Simulation summary

[r2SCAN meta-GGA] MgSnGeTe3 [No. 156]: electronic permittivity = 23.59